Computed values

r2SCAN meta-GGA gives a Ge dangling bond (backed by two Si and one Ge) with added H near the interface of SiO2 on relaxed Si0.5Ge0.5(001) (located in Si0.5Ge0.5, interface 1 at a distance of 0.9 Å) (remark: one site in one model; a lower structure may be missing; the same calculation in HSE06 missed its lab check) a binding energy (positive if bound) relative to interstitial H 8.6 Å into the Si0.5Ge0.5 (Fermi level at the VBM of Si0.5Ge0.5) of 2.23 eV, a binding energy (positive if bound) relative to interstitial H 8.6 Å into the Si0.5Ge0.5 (Fermi level at mid-gap of Si0.5Ge0.5) of 2.08 eV and a binding energy (positive if bound) relative to interstitial H 8.6 Å into the Si0.5Ge0.5 (Fermi level at the CBM of Si0.5Ge0.5) of 1.48 eV.